First-principles data

crystal	space group	system	functional	avg. NN distance at the Ca site (6 neighbors) [angstrom]
CaZnW2O8	P2	-	DFT (PBEsol)	2.280
CaSb2	P2_1/m	-	DFT (PBEsol)	3.230
CaGa2H2	P-3m1	on the lattice of BaGa2H2	DFT (r2SCAN)	2.669